Computed values

formula; symmetry; case; functional; remark; ΔE_sub [eV]
Sr₂Au₅Al₅ intermetallic; Pmmm, No. 47; Cu_{Au} defect (next to 6 Al), 1 in 10; r²SCAN+SOC; doubtful: it includes the strain energy of another functional's geometry; 0.78
gallium aluminum antimonide Ga₅Al₂Sb₇; I4̄m2, No. 119; Te_{Sb} defect (site 4 of 4), 1 in 14; r²SCAN+SOC; doubtful: it includes the strain energy of another functional's geometry; 0.56
Hf2AlGe4; P-4m2; W substituting for Hf, 1 in 8; HSE; doubtful: it includes the strain energy of another functional's geometry; 2.24
Sr2SnO4; P42/ncm; As substituting for O (site 3 of 3), 1 in 16; PBEsol+D3(BJ); doubtful: it includes the strain energy of another functional's geometry; 6.06
Y₃PtIn₅ intermetallic; P31m, No. 157; Hg_{In} defect (9-fold site), 1 in 15; r²SCAN+rVV10; -; -0.06
Au₉Ga₂Bi intermetallic; P6/mmm, No. 191; Zn_{Ga} defect, 1 in 6; PET-OMAD-S (machine-learned potential); -; -0.08
Heusler SnPd₂Sc; -; Ti_{Sc} defect, 1 in 8; HSE; doubtful: it includes the strain energy of another functional's geometry; 1.08
HgZnSTe; P63mc; I substituting for Te, 1 in 8; r²SCAN; -; 0.28
CsAgCdTe2; I-4m2; Zn substituting for Cd, 1 in 5; DFT-LDA; doubtful: it includes the strain energy of another functional's geometry; 0.16
iron cobalt phosphide FeCo₆P₄; P6̄m2, No. 187; Ni_{Co} defect (4-fold site), 1 in 18; GGA-PBEsol; not the ground state; 0.07
SbTe; P3̄m1, No. 164; Ta_{Sb} defect (site 1 of 3), 1 in 18; MS-B86bl; doubtful: it includes the strain energy of another functional's geometry; 0.64
ZrAu2; I4/mmm; Cd substituting for Au, 1 in 18; PET-OMAD-S (machine-learned potential); -; 1.14
rubidium strontium calcium arsenide Rb₂SrCaAs₂; P4̄m2, No. 115; S_{As} defect, 1 in 8; AM05; doubtful: it includes the strain energy of another functional's geometry; -0.72
Mn5Si3-type Ti₅Si₃; -; Li_{Ti} defect (15-fold site), 1 in 20; mBEEF; doubtful: it includes the strain energy of another functional's geometry; 1.53
CuAu-ordered InCuS₂; -; Co_{In} defect, 1 in 8; r²SCAN+rVV10; -; 0.86
zirconium copper phosphide Zr₂Cu₂P₃; P1̄, No. 2; As_{P} defect (next to 4 Cu and 3 Zr), 1 in 12; GAM; doubtful: it includes the strain energy of another functional's geometry; 0.81